Simulation summary

With DFT-HSE06, we obtain for KO4Rb2U in C2/m a calculated energy band gap of 3.6 eV. With DFT-r2SCAN, we obtain for Rb2TcClF5 in I4mm a separation of the two highest valence bands in the VBM spin channel of 0.00 eV.